SnSi4C5 (space group R3m), +1.5% uniaxial strain along [11-20] by DFT (LDA) → hole mass (harmonic mean over directions) 0.611 m_e, energy relative to the unstrained cell 3.196 meV/atom, uniaxial stress, positive in tension 6.104 GPa
anatase (TiO2), (100) plane strained biaxially by -1.5% by GFN1-xTB (tight binding) (remark: doubtful) → hole mass (harmonic mean over directions) 1.180 m_e [lab value: unstrained TiO2 (anatase, I41/amd): hole mass 0.8 m_e (298 K)]
ScIn3Ga2N6 (space group Cm) by DFT (LDA) (remark: doubtful) → hole mass (harmonic mean over directions) 1.234 m_e
ordered In0.25Al0.5Ga0.25P0.75Sb0.25 (space group P1) by DFT-r2SCAN → hole mass (harmonic mean over directions) 0.256 m_e
ordered SnS1.5Se0.5 (space group Imm2), ε_[100] = +1.2%, uniaxial by GLLB-SC (remark: doubtful) → hole mass (harmonic mean over directions) 0.736 m_e
In3ScO6 (space group R32) by DFT-PBE (remark: doubtful) → hole mass (harmonic mean over directions) 2.019 m_e
ordered Sn0.5Si0.25Ge0.25O2 (space group Pmmn) by LAK → hole mass (harmonic mean over directions) 1.458 m_e
Mg2YTaO6 (space group P4/mmm) by DFT-PBEsol (remark: doubtful) → hole mass (harmonic mean over directions) 1.916 m_e